When an O atom (neighbours Ga at 1.86 Å (which has 4 O), Ga at 2.01 Å (5 O), Zn at 2.07 Å (4 O), Zn at 2.37 Å (4 O)) in amorphous Ga-Zn oxide (Ga:Zn = 1:2) (defect-free, quenched sample 3, 1 eV broadening, energy scale calibrated to ZnO's measured peak) is calculated with r²SCAN with half a core hole (remark: not checked against measurements; a learned potential made the glass), the O K-edge XANES peak height (absolute cross section, peak 1 of 2) is 1.54 Mb and the O K-edge absorption cross section at the 2nd of 2 peaks is 0.79 Mb.
We ran r²SCAN with half a core hole on an O atom (neighbours Ga at 1.80 Å (which has 4 O), Ga at 1.83 Å (5 O), Zn at 2.07 Å (4 O)) in amorphous oxide of Ga and Zn in the atomic ratio 5:1 (defect-free, melt-quenched sample 4, broadened by 1 eV, energy scale aligned to the experimental peak of ZnO) (remark: not checked against measurements; a learned potential made the glass) and found that its O K-edge XANES peak height (absolute cross section, peak 1 of 5) is 0.92 Mb, its O K-edge absorption cross section at the 2nd of 5 peaks is 0.94 Mb, its peak absorption cross section σ_peak at the oxygen K edge (3rd peak out of 5) is 1.01 Mb, its oxygen K-edge X-ray absorption cross section at peak 4 of 5 is 0.97 Mb and its oxygen K-edge X-ray absorption cross section at peak 5 of 5 is 0.51 Mb.
When an O atom (neighbours Ga at 1.80 Å (which has 4 O), Zn at 2.00 Å (5 O), In at 2.11 Å (6 O)) in a-InGaZnO₄ (cooling rate 270 K/ps) (defect-free, melt-quenched sample 7, broadened by 1 eV, energy scale aligned to the experimental peak of ZnO) is calculated with r²SCAN with a full core hole (remark: not checked against measurements; a learned potential made the glass), the O K-edge XANES peak height (absolute cross section, peak 1 of 3) is 1.06 Mb, the O K-edge absorption cross section at the 2nd of 3 peaks is 0.74 Mb and the peak absorption cross section σ_peak at the oxygen K edge (3rd peak out of 3) is 0.60 Mb.
When an O atom (neighbours Ga at 1.83 Å (which has 4 O), Zn at 1.99 Å (4 O), Zn at 2.02 Å (4 O), Zn at 2.27 Å (5 O)) in amorphous Ga-Zn oxide (Ga:Zn = 1:5) (defect-free, quenched sample 6, 1 eV broadening, energy scale calibrated to ZnO's measured peak) is calculated with r²SCAN with half a core hole (remark: not checked against measurements; a learned potential made the glass), the O K-edge XANES peak height (absolute cross section, peak 1 of 2) is 1.09 Mb and the O K-edge absorption cross section at the 2nd of 2 peaks is 1.07 Mb.